[TDDFT on the F centre (PBE0, in an embedded cluster)] Mg1 O1 (F-43m, #216): mean energy of the F centre's absorption band by TDDFT = 4.34 eV, photon energy of the lowest part of the F centre's band by TDDFT = 4.34 eV, splitting of the F centre's band by TDDFT = 0.00 eV